r²SCAN+rVV10//rev-vdW-DF2 gives breakdown of CH3C(C)CC(CH)CH3 already adsorbed on ruthenium (10-11) into CH3C(C)CH* and CH3CC* (remark: the same calculation in rev-vdW-DF2 missed its lab check) an activation barrier from the adsorbed reactant of 0.81 eV.
r²SCAN+rVV10//rev-vdW-DF2 predicts that breakdown of CHCHCC already adsorbed on molybdenum (111) into C2H2* and C2* (remark: the same calculation in rev-vdW-DF2 missed its lab check) has an activation barrier from the adsorbed reactant of 0.56 eV.